Simulation summary

Cr2TeO6 (P42/mnm), (100) surface, ending in 3 O over Cr2Te, from the bulk band edges by r2SCAN+U -> E<sub>vac</sub> − E<sub>CBM</sub> 5.54 eV
CdZnSe2 (I-42d), Zn vacancy, in the growth that favours it most by r2SCAN+rVV10 with HSE06 band edges (remark: further charges may be stable) -> formation energy in the +3 charge state with the Fermi level at the valence band maximum 1.98 eV, formation energy in the +2 charge state with the Fermi level at the valence band maximum 1.71 eV, formation energy in the 0 charge state with the Fermi level at the valence band maximum 2.22 eV, formation energy in the -1 charge state with the Fermi level at the valence band maximum 2.46 eV, formation energy in the -2 charge state with the Fermi level at the valence band maximum 3.35 eV
iron(III) niobate (FeNbO<sub>4</sub>) (C2/m), (0 1 0)-oriented surface, terminated by half a plane of FeNbO<sub>4</sub> over FeNbO<sub>4</sub>, from the bulk band edges by r2SCAN+U -> E<sub>vac</sub> − E<sub>VBM</sub> 6.96 eV
BeSiAsP (I212121), (011) surface, ending in half a plane of As over Be, from the bulk band edges by hybrid DFT (HSE06) -> E<sub>vac</sub> − E<sub>CBM</sub> 3.66 eV
Cs1 S4 Si1 Sm1 (P2<sub>1</sub>2<sub>1</sub>2<sub>1</sub>), N on the S site (N<sub>S</sub>), site 4a at 0.11 0.25 0.85 by r2SCAN+rVV10 with HSE06 band edges (remark: 4f levels left out) -> (+1/0) charge transition level above the VBM 0.94 eV, (+1/0) charge transition level below the CBM 2.88 eV, (0/-1) charge transition level above the VBM 1.21 eV, (0/-1) charge transition level below the CBM 2.61 eV
Sc2GeTe4 (C2/m), interstitial H by r2SCAN+rVV10 with HSE06 band edges -> (+1/-1) charge transition level above the VBM 0.24 eV, (+1/-1) charge transition level below the CBM 0.56 eV
BaZn(CO3)F2 (P63/m), F on O's site, in the growth that favours it most by r2SCAN with HSE06 band edges (remark: further charges may be stable) -> energy of defect formation with the Fermi level at the gap centre 2.01 eV
Mn<sub>x</sub>Fe<sub>1−x</sub>Sn<sub>2</sub> (x = 0.75) (I4/mcm), random mixed crystal by DFT (r2SCAN) -> formation enthalpy 0.05 eV atom⁻¹
Ba2 Fe3 La1 O9 (P-3m1), (01-12)-oriented surface, terminated by half a plane of O over BaFeO by DFT (r2SCAN) -> work function φ 4.44 eV
C2 Cs1 O2 (C2/m), (1 0 0)-oriented surface, terminated by Cs over 2 O, from the bulk band edges by DFT (r2SCAN) -> E<sub>vac</sub> − E<sub>VBM</sub> 3.80 eV
La4 O22 Si4 V5 (C2/m) by DFT (r2SCAN) -> net magnetization 0.14 μB per atom
LuV<sub>x</sub>Cr<sub>1−x</sub>O<sub>3</sub> (x = 0.5) (Pnma), random mixed crystal by r2SCAN+U -> average V–O nearest-neighbor distance 2.01 angstrom, average Cr–O nearest-neighbor distance 1.99 angstrom